{"formula": "ZrSiO4", "sg": "I4_1/amd, No. 141", "case": "N–P complex (N_O–P_Si), charge -1, spin 1/2, about C1 symmetry, nucleus: O with 1 P at 1.55 Å and 2 Zr at 2.25 to 2.27 Å, 2.27 Å from the atom with the most spin", "xc": "r2SCAN on HSE06 geometries", "remark": "this charge is never the stable one; in a test radical the isotropic part was over 25% off the all-electron value", "¹⁷O isotropic hyperfine coupling constant [MHz]": 2.30, "uniaxial hyperfine constant b of the oxygen-17 nucleus (A∥ = a + 2b) [MHz]": -0.49}
{"formula": "diamond-cubic Ge", "case": "substitutional Nb impurity, relaxed off-site Nb, interstitial–vacancy-like configuration, defect charge +1, excluding scattering by free electrons and holes", "xc": "r2SCAN + T-matrix and Boltzmann transport", "remark": "this method missed its lab check on dopants that give free carriers; rough, as its electronic state depends on the k-points", "defect concentration giving Δκ_L/κ_L,0 = −10% at 300 K [cm⁻³]": 5.7e+18, "defect concentration giving Δκ_L/κ_L,0 = −50% at 300 K [cm⁻³]": 9e+19}
{"formula": "amorphous In-Ga mixed oxide with a molar In-to-Ga ratio of 2:1", "case": "In atom (neighbours O at 2.06, 2.08, 2.08, 2.13 and 2.26 Å; nearest metal In at 3.10 Å; 2.07 Å from the defect) at an O vacancy (charge +2; the missing O was bonded to 2 In and 2 Ga; nearest metals In at 2.1 Å, Ga at 2.2 Å, In at 2.2 Å, Ga at 2.5 Å and Ga at 3.7 Å)", "xc": "HSE06 on r2SCAN geometries", "remark": "such values missed their lab check, which had only other elements; a learned potential made the glass", "¹¹⁵In nuclear quadrupole coupling constant (C_Q) [MHz]": -169, "quadrupole asymmetry parameter η": 0.86}
{"formula": "perovskite BaTiO3 with 1 Ga substituting for Ti and 1 H interstitial per 8 formula units", "case": "minimum-energy configuration among those sampled, fully optimized, P1 symmetry, a ≤ b ≤ c in pseudocubic notation", "xc": "PBEsol", "remark": "the same calculation in r2SCAN+rVV10 missed its lab check; the cell is polar, so this may be a frozen ferroelectric's response", "frequency of the soft mode polarized along a [1/cm]": 74, "soft-mode frequency (E ∥ b) [1/cm]": 212, "soft-mode frequency along the c axis [1/cm]": 145, "soft-mode fraction of the ionic dielectric constant along a": 0.66, "Δε_soft/ε_ion along b": 0.20, "relative weight of the soft mode in the phonon part of the permittivity (E ∥ c)": 0.10}
{"formula": "α-cristobalite SiO2(101) with 4.9 single silanols per nm²", "case": "reaction Zn-O-H* + ZrCl4 → Zn-O-ZrCl3* + HCl (next cycle's ligand exchange; following O-H* + ZnMe2 → O-ZnMe* + CH4 and then O-ZnMe* + H2O → O-Zn(OH)* + CH4; the grafted Zn is bonded to one O and one OH of the surface), 1.63 nm² cell", "xc": "r2SCAN+rVV10", "vacuum-referenced highest occupied level of the unreacted slab [eV]": -7.45, "E_LUMO of the slab vs. vacuum (before the step) [eV]": -1.85, "change in the slab's outward dipole per supercell on going from the initial surface to the saddle point [e Å]": -0.25}
{"formula": "rutile GeO2", "sg": "P4_2/mnm, No. 136", "case": "diffusion of interstitial Sb, path: the lowest for long-range travel, charge +3", "xc": "HSE06", "remark": "a rival form or path lies close; not checked against measurements", "lowest principal value of the elastic dipole difference, saddle point minus orientation-averaged ground state (positive = expansive) [eV]": -20.8, "intermediate principal value of the saddle-point elastic dipole tensor relative to the orientation-averaged ground state (positive = expansive) [eV]": 0.0, "maximum eigenvalue of the elastic dipole difference P_saddle − ⟨P_gs⟩, with ⟨ ⟩ the average over orientations (positive = expansive) [eV]": 14.2}
{"formula": "buckled-dimer Si0.5Ge0.5(100)p(2×2) surface without adsorbates", "case": "surface Si atom (bonded to Si and 2 Ge, and to F of the adsorbate; 0.4 Å below the adsorbate-free surface's top heavy atom) beside reacted SF6 (split into F3S (on Ge), F (on Ge) and 2 × F (on Si)), surface coverage 0.82 nm⁻²", "xc": "PBEsol ΔSCF on r2SCAN+rVV10 geometries", "remark": "its lab check passed, but had no case like this; one random arrangement of the alloy; other products may be lower", "Si 2p3/2 binding energy (referenced to the vacuum level of the adsorbate-free surface, calibrated to one measured line) [eV]": 105.34, "binding energy offset of the silicon 2p3/2 photoemission peak from the substrate's own peak [eV]": 1.05}
{"formula": "baddeleyite-type HfO2", "case": "Si–N complex (Si_Hf–N_i), charge +2, spin 1/2, about C1 symmetry, nucleus: O with 1 Si at 1.64 Å and 2 Hf at 2.08 to 2.15 Å, 2.68 Å from the atom with the most spin", "xc": "PBEsol on HSE06 geometries", "¹⁷O isotropic hyperfine coupling constant [MHz]": -3.61, "uniaxial hyperfine constant b of the oxygen-17 nucleus (A∥ = a + 2b) [MHz]": -2.80, "eQV_zz/h at the ¹⁷O nucleus [MHz]": -3.02, "Voronoi atomic spin population ρ [electrons]": 0.016}